- SnIn5Ag2 (space group Cm), (010) facet, film thickness 4.8 Å: r²SCAN work function Φ 4.1 eV
- SnPd2Ca (space group Pmmn), (001) facet, film thickness 10.6 Å: r²SCAN work function Φ 2.9 eV
- MoTiC, slab cut parallel to the (110) plane, thickness ≈ 8 Å, Zr substituted for the outermost Ti: r²SCAN work function Φ 3.0 eV
- In4Hf3 (space group P4/mbm), (110) facet, film thickness 14.3 Å: PBEsol work function Φ 4.2 eV
- CuPdHf4 (space group P4/mmm), (110) facet, film thickness 4.5 Å: N12 work function Φ 3.5 eV
- ordered LaGa0.8Al0.2 (space group P4/mmm), (101) facet, film thickness 7.3 Å: PBEsol work function Φ 3.4 eV
- Ni3Ta (space group R-3m), (0001) facet, film thickness 6.4 Å: HISS work function Φ 5.0 eV
- PtIrTiMg (space group I-4m2), (100) facet, film thickness 8.3 Å: r²SCAN work function Φ 4.5 eV